mercury indium sulfide thiospinel
functional: r2SCAN meta-GGA
density: 5.67 g/cm³
energy above competing phases: -27 meV/atom
cohesive energy: 3.07 eV/atom
experimental value: density 5.79 g/cm³ (spinel)